| crystal | space group | system | expt. | method | remark | result |
|---|---|---|---|---|---|---|
| CoCu6Ni | P-6m2, #187 | - | - | PBEsol | - | density 9.383 g/cm³; mean distance to the nearest neighbour 2.485 Å; lattice constant a 2.485 Å; lattice constant c 16.51 Å; mean distance from the Cu site to its 12 nearest neighbours 2.502 Å |
| zincblende vanadium(II) sulfide | - | - | VS (B8, P63/mmc): formation enthalpy -188 kJ/mol (298 K) | RPA@PBEsol | doubtful: it includes the strain energy of another functional's geometry | energy of formation -0.70 eV/atom |
| CoCuS4Sn | Imma, #74 | - | - | PBEsol | - | shear modulus (Hill average) 48.47 GPa; Young's modulus (Hill average) 124.9 GPa; Poisson's ratio (Hill average) 0.289; longitudinal speed of sound in a polycrystal 5.684 km/s; transverse speed of sound in a polycrystal 3.097 km/s |
| LaCoSn4 | Cmcm | on the lattice of LaCoIn4 | - | PBEsol | - | calculated band gap 0.00 eV |
| calcium acetylide-III | C2/m, #12 | - | - | DD-PBE0 | - | calculated band gap 4.36 eV |
| AlPt2 | Pmma, #51 | - | - | r²SCAN+rVV10 | - | density of states within about 0.4 eV of the Fermi level 0.235 states/eV per atom |
| As2In3Sb | Immm, #71 | - | - | LDA | - | density of states within about 0.2 eV of the Fermi level 0.528 states/eV per atom |
| MnMoRh2 | P4/mmm, #123 | - | - | PBEsol | not the ground state | volume 13.7 Å³/atom |
| S3Se2TeZr3 | Cm, #8 | -4.5% biaxial strain in the (001) plane, other dimensions held | - | r²SCAN+D3(BJ) | - | density of states within about 0.2 eV of the Fermi level 0.163 states/eV per atom; energy relative to the unstrained cell 47.10 meV/atom; mean in-plane stress, positive in tension -6.809 GPa |
| AlLu4NO8Si | P2_1/c, #14 | - | - | r2SCAN | - | shear modulus (Hill average) 71.67 GPa; Young's modulus (Hill average) 186.5 GPa; Poisson's ratio (Hill average) 0.301; longitudinal speed of sound in a polycrystal 5.701 km/s; transverse speed of sound in a polycrystal 3.042 km/s |
| Mn6Ga2C | Fm-3m | - | - | PET-OMat-S (machine-learned potential) | - | bulk modulus 94 GPa |
| Ca2BiInS5 | Cmc21 | at 6 GPa | - | PET-OMat-S (machine-learned potential) | - | volume 21.6 Å³/atom |